First-principles data

rVV10 run on ordered W₀.₅Mo₀.₅(100) surface [No. 65], 9.5-Å-thick slab finished: workfunction = 4.41 eV
DFT (r2SCAN) run on C [No. 69], ultrathin sheet, number of layers: 3 finished: workfunction = 4.30 eV; vs observed: C (graphene): work function 4.56 eV (monolayer, one layer, transferred onto Al2O3/Al foil, KPFM)
SCAN run on LiRuGa2, (110) film, about 11 Å thick finished: workfunction = 4.31 eV
DFT (r2SCAN) run on Y₂Ni₂Ge(100) surface [No. 71], 4.1-Å-thick slab finished: workfunction = 3.24 eV